Relaxed structures from a DFT study of MeOH adsorbed on hydroxylated α-Al2O3(0001), with 5.1 terminal OH and 5.1 bridging OH per nm²

They can include metastable forms and reference structures, such as a clean host or a free molecule. Learned potentials proposed many of the starting structures, and made any amorphous part.

A slab (Al56CH32O99), relaxed in r2SCAN+rVV10 with the first 56 atoms held:
188
Lattice="12.5758 0 0 -6.2879 10.891 0 0 0 29" pbc="T T F"
H 12.078 0.426 5.001
H 7.579 1.984 5.002
H 3.086 3.545 5.004
H -1.402 5.098 5.001
H 6.686 6.653 5.001
H 2.189 8.203 5
H -2.3 9.76 5
O 7.993 1.371 5.608
O 3.509 2.935 5.607
O -0.982 4.489 5.608
O 7.103 6.043 5.608
O 2.608 7.595 5.608
O -1.886 9.149 5.608
O 6.199 10.703 5.608
H 1.772 1.181 7.071
H 9.855 2.739 7.071
H 5.361 4.297 7.069
H 0.868 5.855 7.068
H -3.622 7.409 7.069
H 4.464 8.963 7.069
H -0.028 10.52 7.068
Al 7.934 1.521 7.303
Al 3.443 3.078 7.303
Al -1.048 4.633 7.303
Al 7.036 6.189 7.303
Al 2.545 7.744 7.303
Al -1.947 9.3 7.302
Al 6.138 10.855 7.303
O 1.209 1.086 7.858
O 9.293 2.642 7.858
O 4.803 4.198 7.859
O 0.311 5.755 7.858
O -4.18 7.31 7.858
O 3.904 8.866 7.857
O -0.588 10.422 7.856
O 10.981 0.625 8.012
O 3.784 1.529 8.037
O 6.489 2.181 8.012
O -0.707 3.085 8.038
O 1.997 3.737 8.011
O 7.378 4.64 8.038
O -2.493 5.293 8.012
O 2.887 6.196 8.038
O 5.591 6.848 8.012
O -1.605 7.752 8.038
O 1.1 8.405 8.012
O 6.479 9.307 8.038
O -3.392 9.96 8.012
O 1.988 10.864 8.038
Al 5.336 1.127 8.858
Al 0.845 2.683 8.858
Al 8.929 4.239 8.858
Al 4.438 5.795 8.858
Al -0.054 7.351 8.858
Al -4.545 8.906 8.858
Al 3.539 10.462 8.858
Al 2.732 0.518 9.204
Al 10.817 2.078 9.201
Al 6.324 3.635 9.201
Al 1.831 5.19 9.2
Al -2.657 6.744 9.205
Al 5.429 8.298 9.205
Al 0.934 9.855 9.201
O 4.305 0.08 10.103
O 6.747 0.549 10.131
O 9.607 0.962 10.141
O -0.188 1.632 10.098
O 2.255 2.102 10.129
O 5.114 2.52 10.143
O 7.895 3.192 10.097
O 10.338 3.657 10.124
O 0.624 4.071 10.132
O 3.405 4.748 10.098
O 5.846 5.218 10.128
O 8.707 5.632 10.137
O -1.086 6.305 10.095
O 1.357 6.777 10.121
O 4.217 7.191 10.14
O 7.001 7.857 10.106
O -3.138 8.327 10.131
O -0.274 8.748 10.139
O 2.507 9.418 10.101
O 4.949 9.883 10.131
O -4.764 10.298 10.14
Al 12.565 0.001 10.948
Al 8.07 1.565 10.945
Al 3.575 3.119 10.953
Al -0.914 4.671 10.957
Al 7.176 6.225 10.962
Al 2.675 7.784 10.951
Al -1.813 9.333 10.962
Al 5.401 1.033 11.46
Al 0.911 2.59 11.457
Al 9 4.151 11.463
Al 4.508 5.702 11.457
Al 0.005 7.256 11.461
Al -4.466 8.791 11.477
Al 3.604 10.367 11.459
O 8.361 0.075 12.291
O 11.209 0.488 12.299
O 1.086 0.957 12.319
O 3.866 1.63 12.287
O 6.725 2.05 12.289
O 9.172 2.51 12.313
O -0.616 3.188 12.274
O 2.239 3.597 12.287
O 4.677 4.071 12.319
O 7.45 4.744 12.265
O -2.263 5.145 12.279
O 0.208 5.612 12.271
O 2.971 6.301 12.27
O 5.827 6.714 12.291
O -1.526 7.868 12.273
O 1.335 8.274 12.288
O 3.777 8.741 12.325
O 6.561 9.404 12.281
O -3.157 9.828 12.297
O -0.711 10.303 12.329
O 8.289 7.17 12.352
Al 2.656 0.516 13.22
Al 10.751 2.09 13.205
Al 6.253 3.644 13.211
Al 1.752 5.19 13.193
Al 5.348 8.289 13.214
Al 0.85 9.854 13.219
Al -2.682 6.704 13.321
Al 8.122 1.492 13.534
Al 6.34 10.796 13.541
Al 3.644 3.027 13.554
Al -0.85 4.636 13.56
Al 7.245 6.129 13.556
Al 2.732 7.689 13.55
Al -1.746 9.238 13.558
O 6.991 0.432 14.418
O 9.658 1.095 14.423
O 2.492 1.979 14.426
O 5.201 2.629 14.39
O -1.966 3.509 14.396
O 0.711 4.182 14.379
O 6.065 5.093 14.408
O 8.739 5.682 14.423
O 1.584 6.636 14.393
O 4.285 7.298 14.389
O -2.905 8.212 14.435
O -0.192 8.845 14.398
O 5.181 9.753 14.412
O -4.694 10.406 14.391
O -0.319 1.49 14.537
O 7.785 3.12 14.533
O 3.273 4.624 14.549
O -1.246 6.178 14.455
O 6.861 7.734 14.563
O 2.375 9.282 14.579
O -2.113 10.848 14.563
Al 5.532 1.075 15.113
Al 1.021 2.627 15.09
Al 4.618 5.744 15.107
Al 0.058 7.217 15.052
Al -4.358 8.855 15.119
Al 3.727 10.403 15.087
Al 9.243 4.192 15.207
H 7.179 3.001 15.282
H 2.664 4.563 15.302
H 6.301 7.633 15.349
H 1.756 9.167 15.319
H -2.676 10.745 15.347
H 11.749 1.35 15.351
H -1.963 5.87 15.825
H 9.275 1.984 16.13
O -2.457 5.293 16.514
O 9.105 2.824 16.619
O 5.473 1.208 16.818
O 0.803 2.694 16.795
O 4.533 5.871 16.812
O 0.056 7.23 16.782
O -4.447 8.973 16.824
O 3.713 10.711 16.781
H -1.751 4.954 17.078
H 0.783 6.821 17.252
H 5.831 0.532 17.391
H 1.268 2.095 17.379
H 4.849 5.184 17.397
H -3.944 8.384 17.386
H 4.124 10.12 17.412
H 10.883 2.784 17.727
C 9.801 2.767 17.886
H 9.519 1.843 18.383
H 9.472 3.625 18.467

A slab (Al56CH32O99), relaxed in r2SCAN+rVV10 with the first 56 atoms held:
188
Lattice="12.5758 0 0 -6.2879 10.891 0 0 0 29" pbc="T T F"
H 12.078 0.426 5.001
H 7.579 1.984 5.002
H 3.086 3.545 5.004
H -1.402 5.098 5.001
H 6.686 6.653 5.001
H 2.189 8.203 5
H -2.3 9.76 5
O 7.993 1.371 5.608
O 3.509 2.935 5.607
O -0.982 4.489 5.608
O 7.103 6.043 5.608
O 2.608 7.595 5.608
O -1.886 9.149 5.608
O 6.199 10.703 5.608
H 1.772 1.181 7.071
H 9.855 2.739 7.071
H 5.361 4.297 7.069
H 0.868 5.855 7.068
H -3.622 7.409 7.069
H 4.464 8.963 7.069
H -0.028 10.52 7.068
Al 7.934 1.521 7.303
Al 3.443 3.078 7.303
Al -1.048 4.633 7.303
Al 7.036 6.189 7.303
Al 2.545 7.744 7.303
Al -1.947 9.3 7.302
Al 6.138 10.855 7.303
O 1.209 1.086 7.858
O 9.293 2.642 7.858
O 4.803 4.198 7.859
O 0.311 5.755 7.858
O -4.18 7.31 7.858
O 3.904 8.866 7.857
O -0.588 10.422 7.856
O 10.981 0.625 8.012
O 3.784 1.529 8.037
O 6.489 2.181 8.012
O -0.707 3.085 8.038
O 1.997 3.737 8.011
O 7.378 4.64 8.038
O -2.493 5.293 8.012
O 2.887 6.196 8.038
O 5.591 6.848 8.012
O -1.605 7.752 8.038
O 1.1 8.405 8.012
O 6.479 9.307 8.038
O -3.392 9.96 8.012
O 1.988 10.864 8.038
Al 5.336 1.127 8.858
Al 0.845 2.683 8.858
Al 8.929 4.239 8.858
Al 4.438 5.795 8.858
Al -0.054 7.351 8.858
Al -4.545 8.906 8.858
Al 3.539 10.462 8.858
Al 2.732 0.523 9.201
Al 10.816 2.079 9.201
Al 6.322 3.633 9.2
Al 1.834 5.188 9.205
Al -2.655 6.742 9.204
Al 5.425 8.299 9.202
Al 0.936 9.854 9.204
O 4.303 0.076 10.098
O 6.747 0.546 10.129
O 9.606 0.964 10.143
O -0.189 1.636 10.096
O 2.253 2.101 10.124
O 5.116 2.515 10.132
O 7.896 3.193 10.098
O 10.337 3.662 10.128
O 0.622 4.076 10.137
O 3.405 4.749 10.094
O 5.848 5.222 10.122
O 8.708 5.635 10.14
O -1.084 6.301 10.106
O 1.354 6.771 10.13
O 4.217 7.192 10.139
O 6.998 7.862 10.101
O -3.135 8.327 10.131
O -0.273 8.743 10.14
O 2.508 9.415 10.103
O 4.95 9.885 10.131
O -4.766 10.297 10.141
Al 12.561 0.009 10.945
Al -1.808 9.336 10.948
Al 8.066 1.563 10.952
Al 3.577 3.116 10.957
Al -0.908 4.67 10.962
Al 7.167 6.228 10.951
Al 2.678 7.777 10.962
Al 5.402 1.034 11.457
Al 0.916 2.596 11.463
Al 9 4.146 11.457
Al 4.497 5.7 11.461
Al 0.025 7.235 11.477
Al -4.48 8.812 11.459
Al 3.604 10.368 11.46
O 8.358 0.074 12.287
O 11.217 0.494 12.289
O 1.088 0.954 12.313
O 3.875 1.632 12.274
O 6.73 2.041 12.287
O 9.169 2.515 12.319
O -0.635 3.188 12.265
O 2.229 3.589 12.279
O 4.699 4.056 12.271
O 7.463 4.746 12.27
O -2.258 5.159 12.29
O 2.966 6.313 12.273
O 5.827 6.718 12.289
O 8.268 7.185 12.325
O -1.524 7.848 12.28
O 1.334 8.272 12.297
O 3.78 8.747 12.329
O 6.564 9.411 12.291
O -3.163 9.823 12.299
O -0.711 10.292 12.319
O 0.204 5.614 12.352
Al 2.667 0.534 13.205
Al 10.744 2.088 13.212
Al 6.244 3.634 13.193
Al -2.737 6.733 13.214
Al 5.341 8.298 13.219
Al 0.859 9.851 13.22
Al 1.81 5.148 13.321
Al -1.745 9.241 13.541
Al -6.251 10.828 13.534
Al 8.136 1.472 13.553
Al 3.641 3.08 13.56
Al -0.84 4.574 13.556
Al 7.224 6.134 13.55
Al 2.745 7.682 13.558
O 6.984 0.423 14.426
O 9.692 1.073 14.39
O 2.526 1.954 14.396
O 5.202 2.627 14.378
O -2.019 3.538 14.407
O 0.655 4.127 14.422
O 6.075 5.08 14.393
O 8.777 5.742 14.39
O 1.587 6.656 14.435
O 4.299 7.289 14.398
O -2.904 8.197 14.411
O -0.202 8.85 14.391
O 5.195 9.767 14.418
O -4.714 10.431 14.424
O -0.3 1.565 14.534
O 7.764 3.068 14.548
O 3.246 4.623 14.454
O -2.115 10.825 14.537
O -1.223 6.179 14.562
O 6.867 7.726 14.581
O 2.378 9.292 14.562
Al 5.513 1.071 15.089
Al 9.109 4.188 15.107
Al 4.549 5.661 15.052
Al 0.133 7.299 15.118
Al -4.357 8.847 15.087
Al 3.735 10.411 15.113
Al 1.159 2.637 15.206
H 11.672 1.444 15.283
H 7.156 3.008 15.301
H -1.783 6.077 15.349
H 6.247 7.61 15.32
H 1.816 9.189 15.346
H -2.621 10.682 15.352
H 2.529 4.315 15.825
H 1.197 0.429 16.127
O 2.033 3.74 16.514
O 1.026 1.268 16.617
O 5.297 1.138 16.795
O 9.023 4.313 16.812
O 4.549 5.675 16.782
O 0.042 7.415 16.824
O -4.366 9.156 16.781
O 3.674 10.543 16.818
H 2.737 3.403 17.082
H 5.275 5.263 17.25
H 5.765 0.539 17.378
H 9.336 3.624 17.396
H 0.545 6.826 17.385
H -3.954 8.565 17.411
H 4.034 9.867 17.391
H 2.808 1.248 17.722
C 1.726 1.213 17.883
H 1.461 0.28 18.373
H 1.386 2.062 18.469

A slab (Al56CH32O99), relaxed in r2SCAN+rVV10 with the first 56 atoms held:
188
Lattice="12.5758 0 0 -6.2879 10.891 0 0 0 29" pbc="T T F"
H 12.078 0.426 5.001
H 7.579 1.984 5.002
H 3.086 3.545 5.004
H -1.402 5.098 5.001
H 6.686 6.653 5.001
H 2.189 8.203 5
H -2.3 9.76 5
O 7.993 1.371 5.608
O 3.509 2.935 5.607
O -0.982 4.489 5.608
O 7.103 6.043 5.608
O 2.608 7.595 5.608
O -1.886 9.149 5.608
O 6.199 10.703 5.608
H 1.772 1.181 7.071
H 9.855 2.739 7.071
H 5.361 4.297 7.069
H 0.868 5.855 7.068
H -3.622 7.409 7.069
H 4.464 8.963 7.069
H -0.028 10.52 7.068
Al 7.934 1.521 7.303
Al 3.443 3.078 7.303
Al -1.048 4.633 7.303
Al 7.036 6.189 7.303
Al 2.545 7.744 7.303
Al -1.947 9.3 7.302
Al 6.138 10.855 7.303
O 1.209 1.086 7.858
O 9.293 2.642 7.858
O 4.803 4.198 7.859
O 0.311 5.755 7.858
O -4.18 7.31 7.858
O 3.904 8.866 7.857
O -0.588 10.422 7.856
O 10.981 0.625 8.012
O 3.784 1.529 8.037
O 6.489 2.181 8.012
O -0.707 3.085 8.038
O 1.997 3.737 8.011
O 7.378 4.64 8.038
O -2.493 5.293 8.012
O 2.887 6.196 8.038
O 5.591 6.848 8.012
O -1.605 7.752 8.038
O 1.1 8.405 8.012
O 6.479 9.307 8.038
O -3.392 9.96 8.012
O 1.988 10.864 8.038
Al 5.336 1.127 8.858
Al 0.845 2.683 8.858
Al 8.929 4.239 8.858
Al 4.438 5.795 8.858
Al -0.054 7.351 8.858
Al -4.545 8.906 8.858
Al 3.539 10.462 8.858
Al 2.733 0.523 9.2
Al 10.815 2.079 9.2
Al 6.322 3.634 9.201
Al 1.835 5.188 9.206
Al -2.655 6.742 9.205
Al 5.426 8.299 9.201
Al 0.935 9.854 9.204
O 4.305 0.076 10.097
O 6.747 0.546 10.13
O 9.605 0.965 10.142
O -0.191 1.638 10.091
O 2.254 2.104 10.122
O 5.117 2.515 10.132
O 7.896 3.193 10.099
O 10.337 3.663 10.129
O 0.622 4.077 10.139
O 3.405 4.748 10.095
O 5.848 5.222 10.123
O 8.709 5.635 10.142
O -1.084 6.301 10.109
O 1.353 6.77 10.132
O 4.217 7.192 10.14
O 7 7.86 10.1
O -3.135 8.325 10.132
O -0.273 8.741 10.143
O 2.507 9.414 10.103
O 4.948 9.886 10.127
O -4.764 10.297 10.138
Al 12.561 0.011 10.938
Al 8.066 1.564 10.952
Al 3.579 3.115 10.959
Al -0.909 4.669 10.966
Al 7.167 6.227 10.954
Al 2.677 7.776 10.961
Al -1.808 9.336 10.951
Al 5.404 1.034 11.457
Al 0.916 2.6 11.459
Al 9 4.148 11.458
Al 4.496 5.699 11.462
Al 0.024 7.231 11.482
Al -4.48 8.81 11.458
Al 3.603 10.367 11.456
O 8.36 0.073 12.287
O 11.214 0.495 12.285
O 1.083 0.96 12.295
O 3.875 1.632 12.27
O 6.732 2.041 12.286
O 9.169 2.514 12.321
O -0.635 3.189 12.264
O 2.229 3.587 12.284
O 4.699 4.055 12.271
O 7.465 4.747 12.273
O -2.257 5.158 12.296
O 2.966 6.309 12.275
O 5.829 6.718 12.291
O 8.269 7.189 12.334
O -1.523 7.845 12.292
O 1.334 8.27 12.299
O 3.776 8.747 12.325
O 6.555 9.408 12.273
O -3.153 9.819 12.288
O -0.71 10.292 12.322
O 0.206 5.611 12.36
Al 2.663 0.532 13.184
Al 10.745 2.088 13.204
Al 6.243 3.635 13.193
Al -2.736 6.734 13.224
Al 5.339 8.3 13.208
Al 0.858 9.851 13.216
Al 1.814 5.139 13.335
Al -6.247 10.828 13.521
Al 8.137 1.47 13.554
Al 3.642 3.075 13.566
Al -0.835 4.57 13.562
Al 7.226 6.136 13.559
Al 2.743 7.677 13.555
Al -1.747 9.243 13.551
O -4.701 10.424 14.346
O 6.988 0.417 14.422
O 9.697 1.07 14.395
O 2.527 1.939 14.396
O 5.205 2.623 14.374
O -2.018 3.532 14.409
O 0.656 4.111 14.434
O 6.075 5.078 14.394
O 8.78 5.739 14.395
O 1.589 6.651 14.44
O 4.301 7.293 14.391
O -2.907 8.203 14.434
O -0.199 8.848 14.393
O 5.2 9.764 14.408
O -0.303 1.558 14.527
O 3.253 4.615 14.467
O -2.107 10.826 14.549
O 7.766 3.063 14.554
O -1.221 6.176 14.573
O 6.878 7.726 14.606
O 2.38 9.287 14.567
Al 5.522 1.072 15.093
Al 9.11 4.184 15.109
Al 4.55 5.667 15.051
Al 0.137 7.298 15.121
Al -4.366 8.884 15.076
Al 3.739 10.4 15.1
Al 1.155 2.603 15.203
H 11.641 1.438 15.252
H 7.155 2.998 15.305
H 6.238 7.612 15.329
H 1.8 9.193 15.339
H -2.648 10.714 15.347
H -1.781 6.073 15.359
H 2.541 4.275 15.893
H 1.326 0.36 16.522
O 2.033 3.677 16.538
O 1.097 1.3 16.71
O -4.416 9.39 16.736
O 5.366 1.194 16.799
O 9.039 4.309 16.816
O 4.584 5.764 16.777
O 0.066 7.423 16.829
O 3.727 10.53 16.816
H 2.712 3.223 17.053
H 5.231 5.25 17.26
H 5.782 0.565 17.389
H 9.306 3.601 17.399
H 0.577 6.834 17.383
H 3.979 9.779 17.355
H -4.072 8.89 17.476
H 11.846 0.934 17.669
C 0.253 1.363 17.881
H 0.165 2.414 18.151
H 0.734 0.818 18.691

A slab (Al56CH32O99), relaxed in r2SCAN+rVV10 with the first 56 atoms held:
188
Lattice="12.5758 0 0 -6.2879 10.891 0 0 0 29" pbc="T T F"
H 12.078 0.426 5.001
H 7.579 1.984 5.002
H 3.086 3.545 5.004
H -1.402 5.098 5.001
H 6.686 6.653 5.001
H 2.189 8.203 5
H -2.3 9.76 5
O 7.993 1.371 5.608
O 3.509 2.935 5.607
O -0.982 4.489 5.608
O 7.103 6.043 5.608
O 2.608 7.595 5.608
O -1.886 9.149 5.608
O 6.199 10.703 5.608
H 1.772 1.181 7.071
H 9.855 2.739 7.071
H 5.361 4.297 7.069
H 0.868 5.855 7.068
H -3.622 7.409 7.069
H 4.464 8.963 7.069
H -0.028 10.52 7.068
Al 7.934 1.521 7.303
Al 3.443 3.078 7.303
Al -1.048 4.633 7.303
Al 7.036 6.189 7.303
Al 2.545 7.744 7.303
Al -1.947 9.3 7.302
Al 6.138 10.855 7.303
O 1.209 1.086 7.858
O 9.293 2.642 7.858
O 4.803 4.198 7.859
O 0.311 5.755 7.858
O -4.18 7.31 7.858
O 3.904 8.866 7.857
O -0.588 10.422 7.856
O 10.981 0.625 8.012
O 3.784 1.529 8.037
O 6.489 2.181 8.012
O -0.707 3.085 8.038
O 1.997 3.737 8.011
O 7.378 4.64 8.038
O -2.493 5.293 8.012
O 2.887 6.196 8.038
O 5.591 6.848 8.012
O -1.605 7.752 8.038
O 1.1 8.405 8.012
O 6.479 9.307 8.038
O -3.392 9.96 8.012
O 1.988 10.864 8.038
Al 5.336 1.127 8.858
Al 0.845 2.683 8.858
Al 8.929 4.239 8.858
Al 4.438 5.795 8.858
Al -0.054 7.351 8.858
Al -4.545 8.906 8.858
Al 3.539 10.462 8.858
Al 2.73 0.521 9.201
Al 10.817 2.078 9.206
Al 6.325 3.632 9.201
Al 1.833 5.188 9.202
Al -2.655 6.743 9.205
Al 5.428 8.3 9.203
Al 0.936 9.855 9.201
O 4.302 0.08 10.093
O 6.745 0.548 10.122
O 9.607 0.965 10.14
O -0.189 1.637 10.102
O 2.251 2.103 10.127
O 5.114 2.52 10.138
O 7.899 3.193 10.096
O 10.342 3.664 10.138
O 0.623 4.075 10.144
O 3.407 4.745 10.094
O 5.85 5.215 10.13
O 8.713 5.631 10.145
O -1.086 6.301 10.102
O 1.354 6.771 10.126
O 4.22 7.188 10.137
O 7 7.857 10.101
O -3.137 8.327 10.127
O -0.274 8.743 10.137
O 2.509 9.414 10.096
O 4.95 9.884 10.129
O -4.767 10.299 10.14
Al 8.066 1.562 10.946
Al -1.813 9.34 10.947
Al 12.561 0.004 10.956
Al 3.575 3.115 10.951
Al -0.909 4.674 10.974
Al 7.174 6.227 10.958
Al 2.68 7.781 10.95
Al 5.401 1.03 11.456
Al 0.907 2.587 11.464
Al 9.004 4.147 11.466
Al 4.511 5.697 11.457
Al 0.012 7.257 11.463
Al -4.475 8.804 11.464
Al 3.61 10.365 11.461
O 8.357 0.065 12.273
O 11.219 0.489 12.29
O 1.083 0.956 12.323
O 3.862 1.626 12.274
O 6.727 2.041 12.274
O 9.174 2.515 12.322
O -0.625 3.19 12.295
O 2.237 3.597 12.284
O 4.68 4.066 12.316
O 7.463 4.738 12.281
O -2.255 5.16 12.322
O 0.185 5.624 12.319
O 2.976 6.295 12.26
O 5.834 6.71 12.289
O 8.276 7.175 12.33
O -1.531 7.848 12.269
O 1.342 8.27 12.284
O 3.785 8.735 12.317
O 6.562 9.405 12.279
O -3.158 9.827 12.284
O -0.715 10.295 12.304
Al 2.652 0.514 13.222
Al 10.745 2.074 13.227
Al 6.249 3.621 13.211
Al 1.763 5.179 13.2
Al 5.354 8.294 13.219
Al 0.853 9.848 13.221
Al -2.723 6.742 13.256
Al 8.134 1.455 13.536
Al 2.759 7.69 13.545
Al -1.757 9.25 13.532
Al 3.645 3.017 13.55
Al -0.842 4.607 13.595
Al 7.238 6.135 13.556
Al 6.335 10.798 13.556
O -0.217 8.851 14.341
O 6.981 0.412 14.395
O 9.677 1.06 14.376
O 2.49 1.968 14.409
O 5.194 2.61 14.377
O -1.994 3.53 14.439
O 0.715 4.168 14.385
O 6.087 5.077 14.41
O 8.78 5.729 14.411
O 1.611 6.615 14.365
O 4.305 7.276 14.376
O -2.901 8.201 14.397
O 5.177 9.747 14.405
O -4.693 10.394 14.39
O 7.748 3.049 14.518
O -0.32 1.498 14.569
O 3.284 4.608 14.551
O -1.166 6.193 14.641
O 6.872 7.731 14.567
O 2.379 9.253 14.602
O -2.118 10.841 14.555
Al 5.537 1.061 15.109
Al 1.042 2.619 15.116
Al 9.098 4.155 15.075
Al 4.635 5.728 15.111
Al 0.204 7.338 15.083
Al -4.339 8.847 15.122
Al 3.725 10.402 15.118
H 7.201 2.958 15.317
H 2.711 4.516 15.33
H -2.667 10.73 15.348
H 11.711 1.374 15.366
H 6.31 7.627 15.353
H 1.864 9.044 15.416
H -1.665 6.133 15.532
O 0.673 7.831 16.671
O 5.489 1.192 16.808
O 0.963 2.766 16.815
O 8.832 4.141 16.79
O 4.53 5.869 16.808
O -4.338 8.932 16.826
O 3.757 10.631 16.809
O -2.165 6.218 17.047
H -2.901 5.556 17.065
H 1.29 7.288 17.165
H 9.112 3.402 17.332
H -3.783 8.321 17.315
H 5.909 0.55 17.38
H 1.377 2.147 17.415
H 4.931 5.246 17.412
H 4.174 10.019 17.414
H -0.567 4.962 17.588
C -1.22 5.727 18.02
H -0.627 6.573 18.355
H -1.757 5.299 18.868
